DFT results

Calculations on Ru2PtAgAl (space group I4mm) (+4.5% uniaxial strain along [110], other dimensions held) with PBEsol yield a D(E) averaged from about 0.2 eV below to about 0.2 eV above E_F of 1.180 states/eV per atom and a uniaxial tensile stress (negative in compression) of 13.13 GPa.
Calculations on CrF₃MoN₃ (space group No. 8) with PET-OMat-S (machine-learned potential) yield a wavenumber of the lowest-lying optical phonon at the Brillouin zone centre (negative if imaginary) of -43.55 1/cm.
Calculations on GeO₈Si₂Zr (space group No. 6) with PBEsol (remark: doubtful: it includes the strain energy of another functional's geometry) yield a formation enthalpy of -2.55 eV atom⁻¹.
Calculations on ordered HgSe₀.₅Te₀.₅ (space group No. 160) (external pressure of 3 GPa) with PBE+D3 yield a volume per atom of 30.7 Å^3/atom.
Calculations on N₃Sc₂Y (space group No. 123) with PBEsol (remark: doubtful) yield a C44 of 145.5 GPa, a ν_VRH of 0.199, a polycrystalline longitudinal sound velocity of 8.818 km s⁻¹, a S-wave velocity of the polycrystalline material of 5.407 km s⁻¹ and a Debye temperature Θ_D from the average sound velocity of 770.6 K.
With LDA, we obtain for AgMn₃Zn₄ (space group No. 65) a D(E) averaged from about 0.2 eV below to about 0.2 eV above E_F of 0.734 states/eV per atom, a near-E_F spin polarization of -44.21 % and a max. atomic spin moment m_s of 2.735 Bohr magnetons.
Calculations on ordered Ta₀.₅Nb₀.₅Ir (space group No. 123) (-1.6% biaxial strain parallel to (001)) with PBEsol yield a unit-cell parameter a of 2.802 angstrom, a cell parameter along the c axis of 7.815 angstrom, a density of 17.82 g/cc, an average nearest-neighbour interatomic distance of 2.780 angstrom, a smallest first-neighbour distance of tantalum of 2.777 angstrom and a distance from tantalum to the furthest atom in its first coordination sphere of 2.802 angstrom.
With GLLB-SC, we obtain for HfTiSn2S8 (space group C2/m) (+4.5% shear strain between [100] and [010]) a computed bandgap of 0.82 eV.